| Compound | Symmetry | System | Theory | Result | experiment |
|---|---|---|---|---|---|
| calcium silver titanium sulfide (CaAg$_2$TiS$_4$) | I$\bar{4}$2m | - | r²SCAN | elastic constant C$_{11}$ 75.4 GPa; elastic constant C$_{12}$ 57.2 GPa; elastic constant C$_{13}$ 48.5 GPa; elastic constant C$_{33}$ 48.3 GPa; elastic constant C$_{44}$ 12.3 GPa; elastic constant C$_{66}$ 6.5 GPa | - |
| ZnBeSe2 | Cm | - | r²SCAN | strongest infrared line wavenumber 416 cm⁻¹; highest infrared intensity among the vibrational modes 397 km/mol; total integrated IR intensity 1383 km/mol; largest ω$_{LO}$ among the polar modes 542 cm⁻¹ | - |
| kolbeckite (ScPO$_4$·2H$_2$O) | - | - | r²SCAN | electronic contribution to the dielectric constant 2.63; ε$_{ionic}$ 3.86; refractive index 1.62; birefringence Δn 0.038; normal-incidence reflectance below the band gap 0.056; high-frequency polarizability α$_∞$ 10.4 Å³ per formula unit | refractive index = 1.59 (kolbeckite, at 589 nm) |
| cobalt iron oxide (Co$_2$FeO$_4$) | Imma | for T = 300 K | r2SCAN+U | median mean free path of heat carriers 190 nm; thermal-conductivity-weighted median phonon group velocity 3.8 km s⁻¹; median τ of heat-carrying phonons 41 ps | - |